SevenNet-0 (machine-learned potential) predicts that MgSiN2 in P-6m2 (remark: doubtful: it includes the strain energy of another functional's geometry) has a formation energy per atom of 0.16 eV atom⁻¹.

PBE predicts that the hafnium aluminum nitride Hf₄AlN₃ in P6₃/mmc (remark: doubtful: it includes the strain energy of another functional's geometry) has a formation energy per atom of -1.53 eV atom⁻¹.

PW91 gives Mg14VGa in Amm2 (remark: doubtful: it includes the strain energy of another functional's geometry) a formation energy per atom of 0.04 eV atom⁻¹.

Measurements on ZnO (hexagonal, P63mc) find a formation enthalpy of -348 kJ/mol, or -1.8 eV/atom (293 K). BLYP gives BCT-ZnO a formation energy per atom of -1.50 eV atom⁻¹.

rSCAN gives LaScTiBiO₆ in Pm (remark: doubtful: it includes the strain energy of another functional's geometry) a formation energy per atom of -3.00 eV atom⁻¹.

PET-OMat-S (machine-learned potential) gives the vanadium tungsten molybdenum sulfide VWMo₂S₈ in P3m1 (remark: doubtful: it includes the strain energy of another functional's geometry) a formation energy per atom of -0.85 eV atom⁻¹.

PBE+D3(BJ) predicts that the indium gallium selenide In₃GaSe₄ in P3m1 has a formation energy per atom of -0.49 eV atom⁻¹.

PBE gives Hf₆AlSiC₄ in P-6m2 a formation energy per atom of -0.87 eV atom⁻¹.